Simulation summary

According to HSE, a Ge vacancy near the interface of SiO2 on Ge(001) (2.0 Å into the Ge from interface 1, at a site bonded to 4 Ge) (remark: one site in one model; not converged with the cell's size; this method missed its lab check) has a transition level above valence band of Ge (0/-2) of 0.12 eV, a transition level below conduction band of Ge (0/-2) of 0.54 eV, a transition level above valence band of amorphous SiO2 (0/-2) of 3.51 eV and a transition level below conduction band of amorphous SiO2 (0/-2) of 3.96 eV.

At the TASK level, a Ge vacancy near the Al$_{2}$O$_{3}$/Ge(001) interface (4-fold Ge-coordinated site in Ge, 4.7 Å away from interface 1, where the upper Ge(001) face meets Al$_{2}$O$_{3}$) (remark: one site in one model; a metastable level in HSE06; not converged with the cell's size; the same calculation in HSE06 missed its lab check) shows a transition level above valence band of Ge (0/-1) of 0.06 eV.